β-Si₃N₄, nitrogen vacancy defect complexed with silicon-site germanium, charge -2, spin 1/2, on the N site with 3 Si at a mean 1.74 Å, about Cs symmetry, nucleus: Si with 3 N at 1.75 to 1.80 Å and 1 Ge at 2.43 Å, 2.43 Å from the atom with the most spin, mean of 2 alike; HSE (remark: the isotropic part lacks core polarization); ²⁹Si principal hyperfine coupling constant (smallest in magnitude) -141 MHz; ²⁹Si principal hyperfine coupling constant (intermediate in magnitude) -146 MHz; ²⁹Si HF tensor principal value A_ii (largest in magnitude) -175 MHz
single copper adatom on copper (100) with zirconium on a quarter of the top-layer lattice sites; transition-state theory on PBEsol with r²SCAN+rVV10's prefactor (remark: not checked against measurements; the adatom is metastable, as it's lower once it enters or rearranges the surface; the adatom is partly embedded, or the surface buckles under it; the added element's arrangement is assumed); single-path hopping rate in the most favourable direction at 25 °C 210 s⁻¹; single-path hopping rate in the most favourable direction at 100 °C 27000 s⁻¹; single-path hopping rate in the most favourable direction at 250 °C 7e+06 s⁻¹; single-path hopping rate in the most favourable direction at 400 °C 1.5e+08 s⁻¹
SO₂ adsorbed on a bare RuAl(110) slab, coverage 1.00 per nm², intact; rev-vdW-DF2 (remark: the same calculation in r2SCAN+rVV10 missed its lab check); E_ads (negative for stable adsorption) -2.27 eV
NH₃-assisted hydrolysis of the Ge–Si bond in the SiGe cluster model GeH₂(SiH₃)-SiH₃ in aqueous solution, 3 further explicit waters, etchant at 1 mol/L, direct path with no adduct; r²SCAN-D4/SMD//B3LYP-D4 (remark: this method missed its lab check; no saddle was found, so a constrained structure stands in for it); relative free energy of the first TS at 25 °C (Ge–O formation, Ge–Si rupture and H transfer, separated reactants taken as zero) 154.4 kJ/mol
amorphous InGaZnO4, O atom (bonded to 1 In, 1 Ga and 2 Zn; 3.89 Å from the defect) at interstitial H (charge -1; as a hydroxyl; nearest metals Ga at 2.5 Å, Ga at 2.7 Å, In at 2.8 Å, Ga at 3.2 Å and Zn at 3.2 Å); LAK on r²SCAN geometries (remark: such values missed their lab check; a learned potential made the glass; it may ionize in a larger cell; metals trap two of the electrons, and in HSE06 such forms are almost never as stable as charge +1; includes a lasting rearrangement of the glass); ¹⁷O quadrupole coupling constant (C_Q) 2.95 MHz
amorphous In-Ga-Zn oxide (In:Ga:Zn = 5:1:3), O atom (bonded to 2 In and 2 Zn; 2.34 Å from the defect) at interstitial H (charge -1; as H on metal; nearest metals In at 1.8 Å, Zn at 1.9 Å, In at 2.3 Å, Ga at 2.5 Å and Zn at 3.4 Å); r²SCAN (remark: not checked against measurements; a learned potential made the glass; usually not the lowest form at this charge; without the cell's charged background, about 0.2 eV higher per unit of positive charge; with the core hole its sign may differ); initial-state O 1s core-level shift (CLS) from the mean O binding energy in the defect-free film 0.07 eV; ΔE_B(O 1s, initial state) with respect to the same site in the defect-free cell -0.28 eV
Si (Fd3̄m, #227), PKA on the Si sublattice, bonded to 4 Si, 144-atom cell at 0 K, kicked along [-0.33 -0.95 -1], 49° from pointing at a bonded neighbour, on a line that passes 0.9 Å from the Si atom 3.7 Å ahead, one trajectory after a recoil of 11.9 eV; r²SCAN molecular dynamics; ΔE_pot at 3.75 fs (relative to the pristine crystal) 0.66 eV; ΔE_pot at 5.03 fs (relative to the pristine crystal) 1.11 eV; ΔE_pot at 7.68 fs (relative to the pristine crystal) 2.15 eV; ΔE_pot at 11.95 fs (relative to the pristine crystal) 3.42 eV; ΔE_pot at 16.59 fs (relative to the pristine crystal) 3.84 eV; ΔE_pot at 24.95 fs (relative to the pristine crystal) 5.26 eV
breakdown of Ru(PF₃)₅* into Ru(PF₃)₄* and PF₃* on an Ru(0001) surface carrying a preadsorbed O layer of 7.5 atoms per nm², 1.59 nm² cell; harmonic transition-state theory on r²SCAN+rVV10//rev-vdW-DF2 (remark: the same calculation in rev-vdW-DF2 missed its lab check on clean surfaces' barriers; an adsorbed state may be short-lived); log₁₀(k_−1/s⁻¹), reverse step, per site with θ = 1 for each reacting adsorbate, T = 300 °C -9.9